Formula  Symmetry  Method  Surface energy per unit area [J/m2]
Na<sub>6</sub>CoF<sub>8</sub>(111) slab  Fm-3m  r2SCAN meta-GGA  0.82